{"compound": "MoS2: monolayer MoS2 with 1 Ni and 3 O added, structure 705dd3", "method": "Our DFT code (PBEsol)", "energy relative to the starting structure [eV]": 0.34}
{"compound": "cubic BaRu3C", "space_group": "Pm-3m, no. 221", "system": "(100) face", "method": "r2SCAN", "surface energy [J/m2]": 0.2}
{"compound": "(Ga, As)-codoped Ge (N_Ga = 10^19.95 cm⁻³, N_As = 10^19.3 cm⁻³, T_growth = 650 °C)", "method": "VASP (PBEsol with hybrid band edges)", "remark": "in holes, at the solubility limit", "log10 of the doping limit in cm⁻³": 20.44}
{"compound": "SiHCl3 system", "method": "r2SCAN-D4", "lattice energy E_latt [kJ mol⁻¹]": 39.6, "volumetric mass density [g cm⁻³]": 1.83}
{"compound": "monoclinic HfZrO4", "space_group": "P21, no. 4", "method": "r2SCAN", "mass per unit volume [g cm⁻³]": 8.20, "signed distance to the hull of all other phases (positive above) [meV atom⁻¹]": 19, "crystal binding energy relative to isolated atoms [eV/atom]": 7.66}
{"compound": "HfO2: monoclinic HfO2 with 1 Ag, 1 C, 1 O and 1 H added, in charge state +2, structure be9ff1", "method": "Our DFT code (PBEsol)", "energy relative to the starting structure [eV]": -0.02}
{"compound": "rhombohedral Au2InGa2Sn", "space_group": "R3m, no. 160", "method": "r2SCAN+rVV10", "ΔHf [eV/atom]": -0.2}
{"compound": "cubic TlBa2TaO6", "space_group": "Fm-3m, no. 225", "method": "r2SCAN+rVV10", "computed electronic band gap [eV]": 3.0}